Calculated properties

hybrid DFT (HSE06) run on Fe adatom on free-standing monolayer 2H-MoTe2 (remark: the same atoms are lower as another defect; such sites, shapes and spins missed their lab check) finished: net spin moment (charge +1) = 3 μB, distance from the Fe atom to its nearest neighbour, Te (charge +1) = 2.59 Å, height of the Fe atom above the sheet's outer atomic plane (charge +1) = 1.50 Å, Bader charge of the Fe atom (charge +1) = 0.54 e, distance from the Fe atom to its nearest neighbour, Te (charge 0) = 2.61 Å, height of the Fe atom above the sheet's outer atomic plane (charge 0) = 1.56 Å
DD-PBE0 on HSE06 geometries run on 4H-SiC, Mg_Si-Sc_Si associate, 4H polytype, charge -1, spin 1, on the hexagonal site of Si and the quasi-cubic site of Si, about C1 symmetry, nucleus: Sc with 4 C at 2.10 to 2.18 Å, part of the defect, 2.1 Å from the atom with the most spin (remark: transition-metal guests' couplings missed their lab check; the ground state is unsure) finished: isotropic ⁴⁵Sc hyperfine coupling a = 14.4 MHz, axial ⁴⁵Sc hyperfine coupling b (A∥ = a + 2b) = 13.6 MHz
r²SCAN+rVV10 run on free-standing (001) slab of tetragonal (P42/nmc) Hf0.5Zr0.5O2 with 6 cation layers, 1 NH-for-O substitution(s) per 26 Å² surface cell on each side, layer-by-layer Hf/Zr ordering, indices of the 3.6 × 3.6 × 5.2 Å bulk cell (remark: not checked against measurements; the bare film is only metastable; it may have no barrier to the lower form; sensitive to the arrangement of H; only metastable) finished: change in ionisation energy from the bare film (from the bulk band edge, mean of both faces) = -1.00 eV
DFT (PBEsol) run on W in Im-3m, adsorbed atomic F on the (110) surface, unreconstructed, with the step along [1-11], on the vicinal (5 4 -1) surface with terraces 11.6 Å wide, one F per 8.2 Å of step, with F in the terrace's middle, bonded to 2 W of the terrace (remark: converged only to about 0.04 eV) finished: change in the work function from the clean surface's = 0.03 eV
DD-RSH-CAM run on ordered Mg0.5Zn0.5Se in No. 115, Fe_Zn, alloy with an ordered atomic arrangement (remark: this method missed its lab check) finished: highest stable charge = 1 e, lowest stable charge = 0.00 e
r²SCAN+rVV10//rev-vdW-DF2 run on atomic Cl adsorbed on Al/Cu-terminated η2-CuAl(001) (axes b < c < a) (remark: the same calculation in rev-vdW-DF2 missed its lab check on binding energies) finished: harmonic free energy of adsorption at 10 Pa (200 °C) = -3.16 eV, harmonic free energy of adsorption at 10 Pa (300 °C) = -2.96 eV, harmonic free energy of adsorption at 10 Pa (400 °C) = -2.76 eV
RPBE//rev-vdW-DF2 run on CH3OH(ads) → CH2OH(ads) + H(ads) on MeCp-covered Ru(0001) (1.9 MeCp/nm²), lateral cell area: 1.59 nm² (remark: the clean surface's cell may differ in width) finished: energy of the transition state less that on the clean surface, both relative to the gas = 0.19 eV
DFT (r2SCAN) run on near-interfacial V_O defect (neighbor substitution: 2 Hf → 2 Al) in the all-amorphous HfO2/SiO2 heterostructure, 1.2 angstroms inside the HfO2 (amorphous) from interface 1 (remark: one site in one model; a metastable level in HSE06; the glass itself may hold the carrier; a nearby site is lower; a lower state of another sort isn't counted; involves a charge at which the stack's own anions bond to each other; the same calculation in HSE06 missed its lab check) finished: transition level above valence band of amorphous HfO2 (+2/+1) = 0.46 eV
DLPNO-CCSD(T)/CBS//B3LYP-D4 plus ωB97M-V/SMD solvation run on aqueous-phase oxidation of SiHF2-SiH3 (a model cluster for silicon) by ClO⁻ at the Si-Si bond, with 3 extra water molecules treated explicitly, 1 mol L⁻¹ etchant, oxidation via a multistep mechanism (remark: this method missed its lab check; the change with temperature is unreliable; another path, with a much lower barrier, may be taken instead; a deeper minimum may come first, from which it would be higher; rough, as its top isn't a saddle; only the oxidant's O transfer was searched, and its Cl transfer may be much faster) finished: log10 of the Eyring rate per bond in s⁻¹ (80 °C, 1 mol/L of etchant) = 5.2
HSE06 + one-dimensional multiphonon theory run on zinc-blende SiGe in F-43m, Zn on Si's site, an ordered alloy, net spin 1 μB at charge -1 and 0 μB at charge -2 (remark: other routes probably dominate; such values missed their lab check badly, and real capture can be far faster) finished: direct multiphonon capture cross-section at 300 K (electron capture at charge -1) = 2.7e-22 cm², direct multiphonon capture cross-section at 450 K (electron capture at charge -1) = 1.1e-20 cm², direct multiphonon capture coefficient at 300 K (electron capture at charge -1) = 5.5e-15 cm³/s, activation energy of the capture cross-section near 300 K (electron capture at charge -1) = 0.26 eV
B3LYP-D4/C-PCM run on the first transition state in the aqueous cleavage of the Ti-O bond of Ti(OH)3-OTi(OH)3 (a cluster model of TiO2) by HO2⁻ (keeping its O-O bond), 3 further explicit waters, etchant at 1 mol/L, a path on which the metal first binds the new group; at this point: Ti-O forms finished: magnitude of the imaginary frequency = 55 cm-1
harmonic transition-state theory on r²SCAN+rVV10//rev-vdW-DF2 run on the reaction RhH(CO)* → RhH* + CO* on Rh(111) (remark: the same calculation in rev-vdW-DF2 missed its lab check on barriers; a ligand is bound by another atom than usual; the slab's lower magnetic state isn't used) finished: log10 of the forward rate constant in s⁻¹ (200 °C) = 9.5, log10 of the forward rate constant in s⁻¹ (300 °C) = 10.2, log10 of the forward rate constant in s⁻¹ (400 °C) = 10.6
HSE06 on r²SCAN geometries run on gallium zinc oxide (amorphous, 1 Ga per 5 Zn), O atom (bonded to 4 Zn; 3.15 Å from the defect) at an O vacancy (charge +2; the missing O was bonded to 1 Ga and 2 Zn; nearest metals Zn at 2.2 Å, Zn at 2.3 Å, Ga at 2.7 Å, Ga at 3.1 Å and Zn at 3.3 Å) (remark: such values missed their lab check; a learned potential made the glass; includes a lasting rearrangement of the glass) finished: quadrupole coupling C_Q of ¹⁷O = -2.14 MHz
harmonic transition-state theory on RPBE//rev-vdW-DF2 run on PtO(CH2CHCH2)* dissociation into PtO* and CH2CHCH2* on Pt(111) (remark: DFT didn't follow the whole path) finished: log10 of the forward rate constant in s⁻¹ (200 °C) = 6.4, log10 of the forward rate constant in s⁻¹ (300 °C) = 7.5, log10 of the forward rate constant in s⁻¹ (400 °C) = 8.3, log10 of the backward rate constant in s⁻¹ (300 °C, per site at unit coverages) = 4.3
r²SCAN+rVV10 run on wurtzite ZnO with Ca on 25% of the cation sites, (0001) film at -2% biaxial strain, one quasi-random Zn36Ca12O48 cell, uniform polarization reversal through the layered hexagonal structure finished: mean travel of the anions relative to the cations = 1.286 Å, effective charge of an anion over its travel = -1.98 e
LAK with a full core hole on r²SCAN geometries run on amorphous In-Ga oxide (In:Ga = 1:5), O atom (neighbours Ga at 1.88 Å (which has 5 O), Ga at 1.92 Å (5 O), Ga at 1.92 Å (5 O)), defect-free, quenched sample 7, 1 eV broadening, energy scale calibrated to ZnO's measured peak (remark: not checked against measurements; a learned potential made the glass) finished: peak cross-section of the O K-edge absorption (1st of 3 peaks) = 1.14 Mb, peak cross-section of the O K-edge absorption (2nd of 3 peaks) = 1.05 Mb, peak cross-section of the O K-edge absorption (3rd of 3 peaks) = 0.51 Mb
r²SCAN ΔSCF run on bromellite (BeO), B_Be-H_i associate, charge -2, atom: Be with 3 O at 1.56 to 1.71 Å, 1 B at 1.85 Å and 1 Be at 2.09 Å, 1.9 Å from the defect (remark: such values missed their lab check, which had only other elements; functionals differ on Be's initial-state shifts) finished: initial-state part of the Be 1s shift (relative to the perfect crystal) = -2.83 eV, final-state (screening) part of the Be 1s shift (relative to the perfect crystal) = -0.45 eV
DFT (r2SCAN) run on sapphire (Al2O3), Ga_Al-Si_Al associate, q = -1 finished: Bader charge of O (mean over 3 atoms 1.6 Å from the defect's centre) = -1.65 e, Bader charge of O (mean over 3 atoms 2.7 Å from the defect's centre) = -1.64 e, Bader charge of O (mean over 3 atoms 3.0 Å from the defect's centre) = -1.67 e, Bader charge of Al (mean over 3 atoms 3.0 Å from the defect's centre) = 2.52 e, Bader charge of Al (mean over 2 atoms 3.8 Å from the defect's centre) = 2.52 e, Bader charge of O (mean over 2 atoms 4.3 Å from the defect's centre) = -1.69 e
DFT (PBEsol) run on SnS-type monolayer of SnGeTe2 (Ge and Te above, Sn and Te below), polar input structure, geometry optimized (remark: not checked against measurements) finished: effective charge of a metal atom over its polar displacement = 6.6 e
DD-PBE0 on HSE06 geometries run on rutile TiO2, Ru_Ti, charge +3, spin 1/2, about Cs symmetry, nucleus: Ti with 6 O at 1.88 to 2.14 Å, 3.68 Å from the atom with the most spin, mean of 4 alike (remark: hardly checked against measurements for such a metal) finished: isotropic ⁴⁷Ti hyperfine coupling a = -1.98 MHz, axial ⁴⁷Ti hyperfine coupling b (A∥ = a + 2b) = -0.29 MHz
r²SCAN on HSE06 geometries run on β-Si3N4 in No. 176, Hg_Si, charge 0, spin 1, about Cs symmetry, nucleus: Si with 4 N at 1.72 to 1.73 Å, 1.73 Å from the atom with the most spin (remark: the isotropic part lacks core polarization) finished: isotropic ²⁹Si hyperfine coupling a = 13.0 MHz, axial ²⁹Si hyperfine coupling b (A∥ = a + 2b) = -0.18 MHz
DD-PBE0 on HSE06 geometries run on quartz (SiO2) in No. 154, B_Si-Hf_Si associate, charge 0, spin 1/2, about C1 symmetry, nucleus: Hf with 4 O at 1.90 to 2.03 Å, part of the defect, 2.03 Å from the atom with the most spin finished: net spin on the atom (in its Voronoi cell) = 0.003 electrons
TASK on r²SCAN geometries run on GaAs (F-43m) with B on 1.56% of the Ga sites (3.4×10²⁰ cm⁻³), periodic array of neutral dopants, at the undoped r2SCAN lattice, no spin-orbit coupling (remark: not checked against measurements) finished: number of free carriers per dopant in the host's bands = 0.00
B3LYP-D4/C-PCM with no outer waters run on aqueous [FeCl2(OH)(H2O)2]⁻, trigonal bipyramidal, quintet finished: highest harmonic wavenumber = 3817 cm-1
DFT (r2SCAN) run on RhSi in No. 62, Ir diffusion by exchange with a vacancy, Rh-site species + V_Rh pair, cell setting with b < a < c (remark: this method missed its lab check) finished: activation energy of diffusion at a fixed vacancy concentration = 2.92 eV
r²SCAN+rVV10 run on O vacancy near the interface of SiO2 on 4H-SiC, polar (0001)/(000-1) faces, 2.6 Å into the amorphous SiO2 from interface 2, the C face, (000-1), of 4H-SiC against SiO2, total charge 0, reaction: Si-Si + H2 → Si-H + H-Si (remark: one path at one site in one model; not checked against measurements) finished: forward barrier = 2.03 eV, reverse barrier = 3.28 eV, reaction energy (final less initial state) = -1.25 eV
rev-vdW-DF2 run on clean (110) surface of molybdenum, band of the symmetric stretch of H bonded to Mo and Si (mixed with the antisymmetric stretch of H bonded to Mo and Si; one mode per cell) at the reacting site before the step SiH2* → SiH* + H* (earlier: SiH4 dissociates at its bond to H, then the fragment gives H to the face), A_cell = 1.1 nm² (remark: not checked against measurements) finished: infrared intensity (per cell, field normal to the surface) = 9.0 km/mol
transition-state theory with Eckart tunneling on r²SCAN-D4//ωB97X-D3(BJ) run on protolytic elimination of HBr from MoO2Br2 + PH3 to form MoO2(PH2)Br in the gas phase (remark: the same calculation in ωB97M-V missed its lab check on rates) finished: log10 of the rate constant in cm³ molecule⁻¹ s⁻¹ (100 °C, high-pressure limit) = -29.0, log10 of the rate constant in cm³ molecule⁻¹ s⁻¹ (200 °C, high-pressure limit) = -25.6, log10 of the rate constant in cm³ molecule⁻¹ s⁻¹ (300 °C, high-pressure limit) = -23.4, log10 of the rate constant in cm³ molecule⁻¹ s⁻¹ (400 °C, high-pressure limit) = -21.8
r²SCAN+rVV10//rev-vdW-DF2 run on the reaction IrCp(CO)2* + H* → Ir(CO)2* + CpH* on Ir(211) precovered with 5.5 H per nm², 1.82 nm² cell (remark: the same calculation in rev-vdW-DF2 missed its lab check on clean surfaces' barriers; an adsorbate's ring lies on the surface, and has nearly left its metal; the barrier may be too low, as DFT didn't follow the whole path; only an estimate, as no saddle converged) finished: activation barrier from the separately adsorbed reactants = 1.18 eV
RPBE on rescaled r²SCAN geometries run on Re in P63/mmc, free-standing 1.19 nm thick (10-10) film, 10 atomic layers, both faces Re-terminated and cut 0.80 Å above the next layer (remark: this method missed its lab check on elements' work functions) finished: work function = 4.55 eV
HSE06 on r²SCAN geometries run on indium gallium oxide (amorphous, 2 In per 1 Ga), H atom (neighbours In at 1.85 Å (which has 5 O), In at 2.05 Å (5 O), In at 2.13 Å (6 O); nearest O at 2.39 and 2.40 Å) at interstitial H (charge -1; as H on metal; nearest metals In at 1.8 Å, In at 2.0 Å, In at 2.1 Å, Ga at 3.2 Å and In at 3.5 Å) (remark: such values missed their lab check, which had only other elements; a learned potential made the glass; usually not the lowest form at this charge; the sign means little, as η is near 1) finished: quadrupole coupling C_Q of ²H = -0.045 MHz, field-gradient asymmetry η = 0.91
ωB97M-V without VV10//ωB97X-D3(BJ) run on gaseous PtHMe(cod), name: (1,5-cyclooctadiene)hydrido(methyl)platinum (remark: not checked against measurements) finished: mean static electronic polarizability = 20.7 Å³